DFT results

compound	symmetry	system	method	remark	result	observed
Ni3In	Pm-3m, no. 221	ε = +2% along [110], all other strain components zero	PBEsol	-	average DOS within approximately ±0.2 eV of the Fermi level 1.049 states/eV per atom; Fermi-surface average of v_F 2.268 10⁵ m/s; spin polarisation of the electronic states near the Fermi level -47.79 %; largest local spin magnetic moment μ_spin 0.257 Bohr magnetons; strain energy 4.398 meV per atom; longitudinal stress in uniaxial tension (+) or compression (−) 5.426 GPa	-
antiperovskite tetramanganese nitride	Pm-3m, no. 221	ε = +1.5% along [001], all other strain components zero	PBEsol	doubtful	average DOS within approximately ±0.2 eV of the Fermi level 0.910 states/eV per atom; spin polarisation of the electronic states near the Fermi level 62.53 %; largest local spin magnetic moment μ_spin 3.103 Bohr magnetons; strain energy 2.224 meV per atom; longitudinal stress in uniaxial tension (+) or compression (−) 5.518 GPa	unstrained Mn4N (perovskite type, Pm-3m): ordered moment = 0.9 μB (for Mn, Mn(f) site, antiparallel to Mn(e))
SrAu5	F-43m, no. 216	-	vdW-DF3-opt1	doubtful	average DOS within approximately ±0.2 eV of the Fermi level 0.348 states/eV per atom	-
LaTiSiGe2	I-4m2	on the lattice of LaTiAlGe2	PBEsol	-	average DOS within approximately ±0.2 eV of the Fermi level 0.940 states/eV per atom; direction-averaged ω_p 2.894 eV; Drude plasma frequency for light polarized in the basal plane 2.808 eV; ω_p ∥ c 3.060 eV; direction-averaged ρλ 15.12 10⁻¹⁶ Ω m²; resistivity–mean free path product in the basal plane 16.08 10⁻¹⁶ Ω m²	-
Ti3GaC	Pm-3m, no. 221	-	LDA	-	average DOS within approximately ±0.2 eV of the Fermi level 0.627 states/eV per atom	-
Al2Te3	R-3m	-	HSE06	-	average DOS within approximately ±0.2 eV of the Fermi level 0.143 states/eV per atom	-
VAu4	I4/mmm, no. 139	biaxial ε_∥ = +1.5%, (001) plane	optB88-vdW	-	average DOS within approximately ±0.2 eV of the Fermi level 0.669 states/eV per atom	-
ZrNbSe2Te2	P2/m	-	rev-vdW-DF2	-	average DOS within approximately ±0.2 eV of the Fermi level 0.539 states/eV per atom	-
CaPdRhP2	I-4m2, no. 119	lattice fixed to that of CaPdNiP2	HSE06	-	average DOS within approximately ±0.2 eV of the Fermi level 0.319 states/eV per atom	-
HfPd6Cd	P4/mmm, no. 123	-	PBEsol	-	average DOS within approximately ±0.2 eV of the Fermi level 0.743 states/eV per atom; G_H 64.26 GPa; E_VRH 172.2 GPa; elastic modulus C11 228.0 GPa; elastic modulus C12 160.6 GPa; elastic modulus C13 153.2 GPa	-
Mn2RhB2	Cmmm, no. 65	under +1.5% shear between [010] and [001]	LDA	-	average DOS within approximately ±0.2 eV of the Fermi level 0.932 states/eV per atom; spin polarisation of the electronic states near the Fermi level 6.73 %; largest local spin magnetic moment μ_spin 2.159 Bohr magnetons	-
IrPt3	I4/mmm	-	PBEsol	-	average DOS within approximately ±0.2 eV of the Fermi level 1.552 states/eV per atom; Fermi-surface average of v_F 3.574 10⁵ m/s; direction-averaged ω_p 6.929 eV; Drude plasma frequency for light polarized in the basal plane 7.391 eV; ω_p ∥ c 5.897 eV; direction-averaged ρλ 4.532 10⁻¹⁶ Ω m²	-
LiNaHgF6	P312, no. 149	-	HSE06	-	average DOS within approximately ±0.2 eV of the Fermi level 0.809 states/eV per atom	-
MgLa2Al	Fm-3m, no. 225	-	HSE06	-	average DOS within approximately ±0.2 eV of the Fermi level 0.572 states/eV per atom; Fermi-surface average of v_F 3.280 10⁵ m/s	-
τ-manganese aluminum	-	under biaxial strain of -2.4% in the (110) plane, other dimensions fixed	HSE06	-	average DOS within approximately ±0.2 eV of the Fermi level 0.326 states/eV per atom; spin polarisation of the electronic states near the Fermi level -42.50 %; largest local spin magnetic moment μ_spin 3.841 Bohr magnetons	unstrained MnAl (τ, P4/mmm): ordered moment = 1.94 μB (for Mn)
HfPt2Ni	I4/mmm, no. 139	-	TPSS	-	average DOS within approximately ±0.2 eV of the Fermi level 0.544 states/eV per atom; Fermi-surface average of v_F 3.621 10⁵ m/s	-
Ga4N3P	P3m1	-	HSE06	-	average DOS within approximately ±0.2 eV of the Fermi level 0.039 states/eV per atom	-
TiNbSn2As2	P4mm, no. 99	-	PBEsol	-	average DOS within approximately ±0.2 eV of the Fermi level 0.333 states/eV per atom; G_H 60.43 GPa; E_VRH 154.4 GPa; elastic modulus C11 188.9 GPa; elastic modulus C12 109.2 GPa; elastic modulus C13 50.71 GPa	-
WRh3	P63/mmc, no. 194	-	HSEsol	-	average DOS within approximately ±0.2 eV of the Fermi level 0.547 states/eV per atom	-
ScPtPd2	P4/mmm	at 15 GPa	r2SCAN	-	average DOS within approximately ±0.2 eV of the Fermi level 0.644 states/eV per atom; Fermi-surface average of v_F 4.051 10⁵ m/s	-
LaNi2P2	I4/mmm	-1% biaxial strain in the (001) plane	r2SCAN	-	average DOS within approximately ±0.2 eV of the Fermi level 0.559 states/eV per atom; direction-averaged ω_p 4.474 eV; Drude plasma frequency for light polarized in the basal plane 4.388 eV; ω_p ∥ c 4.641 eV; direction-averaged ρλ 12.11 10⁻¹⁶ Ω m²; resistivity–mean free path product in the basal plane 12.40 10⁻¹⁶ Ω m²	-
ordered Zr0.5Ti0.5SeTe	P3m1, no. 156	-1% axial strain in the [11-20] direction	r2SCAN+rVV10	-	average DOS within approximately ±0.2 eV of the Fermi level 0.281 states/eV per atom	-
ordered Ta0.5Nb0.5Mo4	Cmmm, no. 65	biaxial ε_∥ = +1%, (001) plane	LDA	doubtful	average DOS within approximately ±0.2 eV of the Fermi level 0.514 states/eV per atom	-
InNiBi	F-43m, no. 216	lattice fixed to that of InNiSb	TM	-	average DOS within approximately ±0.2 eV of the Fermi level 0.366 states/eV per atom; Fermi-surface average of v_F 7.972 10⁵ m/s; largest local spin magnetic moment μ_spin 0.000 Bohr magnetons	-